Calculated properties

[PW91] LaAu (space group Cmcm) (remark: doubtful: it includes the strain energy of another functional's geometry): ΔE_f = -0.83 eV/atom
[PBEsol] ordered Sr0.5Ca0.5ZrO3 (space group P4/mmm): cell volume per atom = 14.0 Å³ per atom
[PBE] Mg2CdZnO4 (space group P4/mmm), -0.5% biaxial strain in the (100) plane: cell volume per atom = 11.0 Å³ per atom
[r2SCAN] fluorite-type CoSi2 (space group Fm-3m), -1.5% (001) biaxial strain: theoretical E_g = 0.00 eV
[r2SCAN+D3(BJ)] VSe4 (space group C2/c): cell volume per atom = 23.7 Å³ per atom
[r2SCAN] CdHgZn2S4 (space group P3m1): theoretical E_g = 1.04 eV
[PBEsol] AlYN2 (space group P3m1), -1.6% (0001) biaxial strain: electron band mass = 0.31 m₀
[PBE] HfZrSn2S8 (space group C2/m), +1% uniaxial strain along [010] (remark: doubtful: the gap is so narrow that the bands may be inverted): orientationally averaged effective hole mass (harmonic average) = 0.360 m₀
[rigid-ion Morse (force field)] BaSrGe2O6 (space group P4/mmm): G_Hill = 100.9 GPa, E_Hill = 258.0 GPa, elastic stiffness coefficient c11 = 264.9 GPa, elastic stiffness coefficient c12 = 162.4 GPa, elastic stiffness coefficient c13 = 157.9 GPa, elastic stiffness coefficient c33 = 258.6 GPa
[PBEsol] MoW2O9 (space group Cmmm), -1% strain applied along the [010] axis (remark: doubtful: the gap is so narrow that the bands may be inverted): orientationally averaged effective hole mass (harmonic average) = 1.869 m₀
[LDA] Ru2Mo2CN3 (space group P3m1) (remark: doubtful: it includes the strain energy of another functional's geometry): ΔE_f = -0.16 eV/atom
[PBEsol] AuAgTe (space group Cmcm), -4.5% strain applied along the [001] axis: E(ε) − E(0) = 3.923 meV atom⁻¹, uniaxial stress (+ tensile, − compressive) = -1.169 GPa
[PBE] ordered In0.5Ga0.5P (space group P3m1), 6 GPa: lattice parameter along the a axis = 3.933 Å, c lattice constant = 6.528 Å, theoretical density = 4.682 g/cm^3, average nearest-neighbor distance ⟨d_NN⟩ = 2.377 Å
[PBE] ordered Sn0.4Ge0.3Si0.3 (space group Imm2): cell volume per atom = 27.5 Å³ per atom
[GLLB-SC] In2PAs (space group Pmn21): theoretical E_g = 0.60 eV
[PBE] cubic Heusler GaMnNi2, +0.75% strain applied along the [111] axis: magnetic moment per atom = 1.02 μB per atom [measured: unstrained GaMnNi2 (Fm-3m): saturation moment per atom 1.05 μB]
[PBE+D3(BJ)] MoSeTe (space group P-6m2), -1% (0001) biaxial strain: theoretical direct band gap = 0.795 eV
[PBEsol] IrCo3 (space group Pm-3m), on the lattice of TaCo3 (remark: doubtful): magnetic moment per atom = 1.33 μB per atom
[PBE] YKOS (space group Pmm2): ΔE_f = -2.09 eV/atom
[LDA] Ga3Al4P7 (space group R3m), R3m order with 14% unlike pairs: theoretical E_g = 1.29 eV
[PBEsol] Zr2HfN3 (space group Cmcm): longest N bond length in the first coordination shell = 2.296 Å
[MACE-MPA-0 (machine-learned potential)] LaYNb2O8 (space group C2): G_Hill = 47.63 GPa, E_Hill = 126.3 GPa
[SevenNet-l3i5 (machine-learned potential)] InBiSb2 (space group P-4m2) (remark: doubtful: it relaxed to a cell whose proportions differ from the given one's by over 8%; without LO-TO splitting): top zone-centre optical mode = 141 1/cm
[GFN1-xTB (tight binding)] PtSSe, two-dimensional (2D) nanosheet, under an in-plane biaxial strain of +2%: E(ε) − E(0) = 6.848 meV atom⁻¹, average in-plane stress (tensile positive) = 1.389 N/m